Compound	Space group	System	Method	Result
InGa2N3	P3m1	-2.4% uniaxial strain along [1-100]	DFT-PBEsol	effective mass of electrons 0.07 m₀
hexagonal CdZnS₂	P6₃mc, hexagonal	+2% (101̄0) biaxial strain	DFT-PBEsol	lattice parameter c 13.32 angstrom; ρ_calc 4.492 g/cm3; mean NN distance 2.387 angstrom; minimum first-shell distance around S 2.336 angstrom; longest S–X distance (X = first-shell neighbor) 2.540 angstrom; εzz (z normal to the (101̄0) plane) -1.996 %
orthorhombic RuNi₃Si₈	Cmmm, orthorhombic	-	DFT-PBE	electronic density of states near the Fermi level (within about 0.4 eV) 0.234 states/eV per atom
rhombohedral Ga₄SbAs₃	R3m, rhombohedral	-	GFN1-xTB (tight binding)	volume per atom 25.3 Å^3/atom